Cu2ScGaO4 [P-3m1] by SevenNet-0 (machine-learned potential) → elastic tensor component C44 15.73 GPa